Computed values

Task: estimate the PBEsol result for KRhSe2 (R3m, rhombohedral).
Answer: formation energy -0.73 eV per atom

Task: estimate the r²SCAN+SOC result for Pb4SnTe5 (Immm, orthorhombic) (remark: doubtful: it includes the strain energy of another functional's geometry).
Answer: formation energy -0.38 eV per atom

Q: What does r²SCAN+rVV10 give for BaSrGe4As4 (P2/m, monoclinic)?
A: The formation energy is -0.47 eV per atom.

Q: What does LDA give for ScInN2 (P4/nmm, tetragonal)?
A: The formation energy is -1.13 eV per atom.

Q: What does LAK give for TiAuIn (F-43m, cubic)?
A: The formation energy is -0.28 eV per atom.

Task: estimate the r²SCAN+rVV10 result for Sn3S2Se4 (P-3m1, trigonal).
Answer: formation energy -0.48 eV per atom

Task: estimate the SOGGA result for AuGeAs (P3m1).
Answer: formation energy 0.05 eV per atom

Task: estimate the SOGGA result for Cd3HgSb4P4 (R3m, rhombohedral).
Answer: formation energy 0.13 eV per atom